At the HSEsol level, Ba3KGeCl3 [#221] shows a calculated bandgap energy of 0.00 eV.
At the DFT-PBEsol level, CoNi11In6 [Cm] shows a net spin moment of 0.00 Bohr magnetons per atom.
According to r²SCAN+U, TiNaRb2F6 [#71] has a mass density of 3.84 g/cm3 and a signed distance to the hull of all other phases (positive above) of -57 meV per atom.
At the r²SCAN+rVV10 level, AlScTlF7 [#6] shows a net spin moment of 0.00 Bohr magnetons per atom.
According to DFT-r2SCAN, OsCr3Li2O8 [#166] has an E_form of -2.10 eV atom⁻¹.
According to DFT-r2SCAN, BeSrSi [#187] has a shear modulus of 49 GPa and a Young's modulus E of 114 GPa.
At the DFT-r2SCAN level, Al3Pd2NiY3 [#189] shows an E_form of -0.82 eV atom⁻¹.
According to G₀W₀@r²SCAN, before the exciton, H2SiO2 [P4332] has a calculated G0W0 band gap without excitonic effects of 11.00 eV.
At the r²SCAN+U+rVV10 level, TiRbCl3 [#15] shows a net spin moment of 0.00 Bohr magnetons per atom.
According to DFT-r2SCAN, ZnRh2Ta [#139] has a mass density of 12.94 g/cm3, an E_coh of 5.73 eV atom⁻¹ and a N(E_F) of 0.28 per eV per atom.
According to DFT-r2SCAN, L12 Cu3Pd [#221] has a mass density of 9.96 g/cm3, a signed distance to the hull of all other phases (positive above) of -11 meV per atom, an E_coh of 4.04 eV atom⁻¹ and a N(E_F) of 0.37 per eV per atom.
At the DFT-r2SCAN level, RhRu2Ta3 [#51] shows an E_form of -0.39 eV atom⁻¹.